Simulation summary

crystal & space group & system & theory & remark & calculated E_gap [eV] & measured \\
\hline
InAl3Sb2As2 & R3m, no. 160 & keeping the InGa3Sb2As2 lattice & r2SCAN+D3(BJ) & - & 0.75 & - \\
Si2SSe3 & Cm, no. 8 & - & GW (G0W0@r2SCAN) & - & 3.68 & - \\
RbAgO2 & Cmcm, no. 63 & - & r2SCAN+D4 & - & 1.47 & - \\
NbTiZnIn & P4mm, no. 99 & keeping the HfTiZnIn lattice & HISS & - & 0.00 & - \\
Mg2Sn2P3As & C2, no. 5 & +2.25% equibiaxial strain in (001), other strain components zero & r²SCAN & - & 1.30 & - \\
TaMoIrPt & Pmmm, no. 47 & - & optB88-vdW & - & 0.00 & - \\
Ni3Pb & Pm-3m, no. 221 & keeping the Pt3Pb lattice & r2SCAN+SOC & - & 0.00 & - \\
RbLaAu2Br6 & R3, no. 146 & keeping the RbLaIn2Br6 lattice & GGA-PBEsol & doubtful: two programs disagree under PBEsol & 1.83 & - \\
stannite-type silver zinc tin sulfide & - & biaxial ε∥ = +1.5%, (001) plane & evGW@r2SCAN & - & 1.37 & - \\
Pt4Au & C2/m, no. 12 & - & r²SCAN & - & 0.00 & - \\
Sr2AgAs & R-3m, no. 166 & keeping the Sr2AgP lattice & HSE & - & 0.74 & - \\
HgSnAsSb & I212121, no. 24 & keeping the CdSnAsSb lattice & vdW-DF-cx & - & 0.00 & - \\
TaNb2N & C2/m, no. 12 & - & r²SCAN & - & 0.00 & - \\
Gd2S3-type scandia & - & - & HSE & - & 3.97 & Sc2O3 (cubic, Ia-3): band gap 6.0 eV \\
Ba4SnSiO8 & Pm, no. 6 & - & optB86b-vdW & - & 3.23 & - \\
RaPbSO6 & P312, no. 149 & - & HISS & - & 3.59 & - \\
A15 Mo3Ga & Pm-3n, no. 223 & - & r²SCAN & - & 0.00 & band gap 0 eV (A15, a metal, no gap) \\
CaZnSi & C2/m & on the lattice of CaZnAl & WC & - & 0.00 & - \\
PbSnSeTe & Amm2, no. 38 & biaxial ε∥ = +1%, (010) plane & r²SCAN & doubtful: the gap is so narrow that the bands may be crossed or inverted & 0.11 & - \\
GeSn & Pmma, no. 51 & keeping the SiSn lattice & r²SCAN & - & 0.00 & - \\
Cd2Al2Se5 & P-3m1, no. 164 & - & PBEsol+D3(BJ) & - & 0.52 & - \\
In2Ge2ScGaSe6 & C2, no. 5 & - & r²SCAN & - & 0.00 & - \\
CsLi2F3 & Immm, no. 71 & - & GGA-PBEsol & - & 7.19 & - \\
Na2POF5 & Imm2 & - & PBEsol+U & - & 4.62 & - \\